[VASP (PBE)] NV⁻ center in 3C-SiC with Ge at the cap site and Sn at the back site under (−1, −1, +0.5)% strain: spin-Hamiltonian parameter D = 1579 MHz, isotropic hyperfine coupling of ¹³C at C1 = 69.7 MHz, ¹³C dipolar hyperfine coupling b at C1 = 21.6 MHz